Computed values

At the r2SCAN+rVV10 level, NaHgPaCl₆ [P3̄1c] shows a band centre from the valence band top (filled shells, Cl 3p) of -2.99 eV.
According to DFT-r2SCAN, AuZn12Ga6 [R-3] has a volume of 17 Å³ per atom.